rhodium (#225), vacancy-mediated Ti diffusion on the Rh sublattice, path: the lowest for long-range travel
functional: DFT (PBEsol)
migration barrier: 1.95 eV

single In-for-W substitution 5.1 Å under the terminating Si plane of tetragonal WSi2(112)
functional: rev-vdW-DF2
height of In above the clean surface's top atoms: -5.00 Å
displacement of In from the lattice site: 0.12 Å
distance from In to the nearest Si: 2.73 Å
distance from In to the nearest W: 3.15 Å
Bader charge of In: 0.40 e
largest displacement of a host atom: 0.28 Å

P21/c monoclinic phase of ZrO2 with Sr dopants at 9.38% of cation sites and charge-neutralizing O vacancies at 4.69% of sites, unstressed, disorder represented by a single Zr29Sr3O61 quasirandom cell
functional: r2SCAN+rVV10
mean Born effective charge of Sr: 2.59 e
mean Born effective charge of Zr: 5.22 e
mean Born effective charge of O: -2.61 e

gas-phase dissociative ionization e⁻ + GeMe3(NEt2) → GeMe2(NEt2)⁺ + CH3 + 2 e⁻
functional: ωB97M-V//ωB97X-D3(BJ)
remark: not checked against measurements
thermochemical threshold energy at 0 K: 8.86 eV

gaseous MoOBr, N2 bath gas at 100 Pa, reactant at 10 Pa
functional: unimolecular rate theory on PBE0-D3(BJ)
remark: the same calculation in ωB97M-V missed its lab check on main-group rates
log10 of an upper bound on the total one-step unimolecular decomposition rate in s⁻¹ (100 °C): -45.3
log10 of an upper bound on the total one-step unimolecular decomposition rate in s⁻¹ (200 °C): -33.7
log10 of an upper bound on the total one-step unimolecular decomposition rate in s⁻¹ (300 °C): -26.2
log10 of an upper bound on the total one-step unimolecular decomposition rate in s⁻¹ (400 °C): -20.9

bilayer of α-In2Se3-type In2S3 (fourfold side down) on α-In2Se3-type In2S3 (fourfold side up) midway between AcBbA BaAcB and AcBbA CbBaC stacking, stacking sequence read from the bottom up, capital letters denote anions
functional: optB86b-vdW
remark: not checked against measurements; a layer's own planes slip at some shifts, so it may keep its form only by symmetry; sensitive to the choice of valence shells
energy relative to AcBbA BaAcB stacking: 18.93 meV per unit cell
interlayer spacing between the facing atomic planes: 3.117 Å

amorphous multicomponent oxide with In, Ga and Zn cations in a mole ratio of 1:3:2, O atom (bonded to 2 In, 1 Ga and 1 Zn; 3.81 Å from the defect) at interstitial H (charge +1; as a hydroxyl; nearest metals Ga at 2.4 Å, In at 2.7 Å, In at 2.7 Å, Ga at 3.0 Å and Zn at 3.3 Å)
functional: DFT (r2SCAN)
remark: such values missed their lab check; a learned potential made the glass
quadrupole coupling C_Q of ¹⁷O: -3.06 MHz
field-gradient asymmetry η: 0.55

Se-doped GaN (P63mc, 2.08% of N sites substituted, 9.2×10²⁰ cm⁻³), periodic charge-neutral doping, pristine r2SCAN lattice constants, SOC not included
functional: DFT (r2SCAN)
remark: the same calculation in HSE06 missed its lab check
rise of the absorption edge (undoped host with as many electrons in rigid bands): 1.330 eV
optical effective mass (undoped host with as many electrons in rigid bands): 0.420 m_e
unscreened plasma energy (undoped host with as many electrons in rigid bands): 1.73 eV

isolated slab with 6 metal-atom layers built from bulk P21/c ZrO2 in the (010) orientation, after adsorption of 1 NH3 per 27 Å² on each of the two surfaces
functional: r2SCAN+rVV10
remark: not checked against measurements
surface stress along the cell's 5.13 Å edge (positive if tensile): -0.01 N/m
surface stress perpendicular to the cell's 5.13 Å edge (positive if tensile): 1.70 N/m
magnitude of the shear surface stress along the cell's 5.13 Å edge: 1.11 N/m

gas-phase DI channel e⁻ + ReO3Br → 2e⁻ + ReO2Br⁺ + O
functional: r2SCAN-D4//ωB97X-D3(BJ)
remark: not checked against measurements
thermochemical threshold energy at 0 K: 15.76 eV

wurtzite GaN with In on 16.7% of the cation sites, (0001) film at 0% biaxial strain, one quasi-random Ga40In8N48 cell
functional: DFT (r2SCAN)
remark: the same calculation in HSE06 missed its lab check
calculated band gap (counting any defect levels): 1.77 eV

α-cristobalite SiO2(101) with 4.9 single silanols per nm², N atom (in C6H20HfN3O3Sn; bonded to 2 C and Hf; one of 2 alike) of the adsorbed product of the step Sn-O-H* + Hf(NMe2)4 → Sn-O-Hf(NMe2)3* + HNMe2 (earlier: SnCl4 binds at O-H and loses Cl as HCl, then H2O replaces the grafted group's Cl with OH, releasing HCl (three times)), coverage 0.61 per nm²
functional: PBEsol ΔSCF on r2SCAN+rVV10 geometries
remark: not checked against measurements; the product may have lower forms
core-level N 1s binding-energy shift (relative to N bonded to 2 C and Hf in gaseous Hf(NMe2)4): 0.30 eV